Compound; System; Theory; Remark; Result
Cu2O(100) with 5.6 bridging OH per nm² (a model of copper's native oxide); "reaction Ti(NMe2)4 → Ti(NMe2)3* + NMe2* (with further changes of bonds; Ti(NMe2)4 = tetrakis(dimethylamido)titanium), 1.43 nm² cell"; r²SCAN+rVV10; other bonds change too; "product-state length of the newly formed Ti–O bond 1.77 Å; product-state length of the newly formed N–Cu bond 1.90 Å"
O-covered TiN(111) (1 ML O in the sites the next N layer would occupy), 1/3 of the O carrying H; reaction OH* + EtOH → OEt* + H2O (EtOH = ethanol), surface cell area 0.93 nm²; r²SCAN+rVV10; -; product-state length of the newly formed Ti–O bond 2.13 Å
methylated amorphous SiO2 (a model of SiOCH), with 2.8 Si-CH3 and 1.4 OH per nm²; reaction O-H* + TiCl4 → O-TiCl3* + HCl, 1.45 nm² cell; r²SCAN+rVV10; "one patch of a glass that a learned potential made; the slab may have a lower form"; product-state length of the newly formed Ti–O bond 1.76 Å
amorphous HfO2 surface with an OH density of 6.7 nm⁻²; reaction O-H* + TiCl4 → O-TiCl3* + HCl, surface cell area 1.19 nm²; r²SCAN+rVV10; one patch of a glass that a learned potential made; product-state length of the newly formed Ti–O bond 1.70 Å
amorphous Ta2O5 surface with an OH density of 4.7 nm⁻²; reaction O-H* + Ti(OiPr)4 → O-Ti(OiPr)3* + iPrOH (first ligand exchange), 1.27 nm² supercell; r²SCAN+rVV10; one patch of a glass that a learned potential made; bond distance of the new Ti-O bond in the product state 1.79 Å
hydroxylated anatase TiO2(001), OH_t density = 4.7 nm⁻² (t = terminal); "reaction O-Ti(NMe2)3* + H2O → O-Ti(NMe2)2(OH)* + HNMe2 (co-reactant's ligand exchange; following O-H* + Ti(NMe2)4 → O-Ti(NMe2)3* + HNMe2; the grafted Ti is bonded to one O of the surface), 1.28 nm² supercell"; r²SCAN+rVV10; -; bond distance of the new Ti-O bond in the product state 1.78 Å